Calculated properties

When V_In–2H complex near the interface of a-HfO<sub>2</sub> on a-In<sub>2</sub>O<sub>3</sub> (z = 3.0 Å into amorphous In<sub>2</sub>O<sub>3</sub>, with z = 0 at interface 1) is calculated with TASK (remark: one site in one model; a metastable level in HSE06; the glass itself may hold the carrier; includes a wider rearrangement of the stack; the same calculation in HSE06 missed its lab check), the thermodynamic charge-state transition energy (+3/+2) measured from the valence band top of amorphous In<sub>2</sub>O<sub>3</sub> is 0.83 eV, the thermodynamic charge-state transition energy (+1/0) measured from the valence band top of amorphous In<sub>2</sub>O<sub>3</sub> is 1.77 eV and the thermodynamic charge-state transition energy (0/-1) measured from the valence band top of amorphous In<sub>2</sub>O<sub>3</sub> is 0.80 eV.